Computed values

β-silicon nitride(0001), 4.4 Å film by WC (remark: doubtful: it includes the strain energy of another functional's geometry) => surface energy per unit area 3.00 J m⁻²; vs experiment: Si3N4 (phase not stated): mean surface energy = 1.8 J/m² (powder, clean, not oxidised)